DFT results

## PtFe2 (space group #164)
DFT (PBE) results
density: 12.49 g/cm³
lattice constant a: 2.760 Å
lattice constant c: 6.182 Å
mean distance from the Fe site to its 12 nearest neighbours: 2.664 Å

## YAl3O6 (space group #6)
DFT (PBE) results
density: 3.930 g/cm³
mean distance to the nearest neighbour: 1.859 Å
lattice constant a: 4.886 Å
lattice constant b: 3.052 Å
lattice constant c: 7.533 Å
β of the conventional cell: 90.22 °

## Sn2SeTe (space group #166)
DFT (LDA) results
density: 6.658 g/cm³
mean distance to the nearest neighbour: 2.993 Å
lattice constant a: 4.286 Å
lattice constant c: 20.89 Å
mean distance from the Sn site to its 6 nearest neighbours: 3.027 Å

## Ge3Hf3N8 (space group #9)
DFT (PBE) results
density: 6.864 g/cm³
mean distance to the nearest neighbour: 1.909 Å
lattice constant a: 8.537 Å
lattice constant b: 15.15 Å
lattice constant c: 6.476 Å
β of the conventional cell: 90.75 °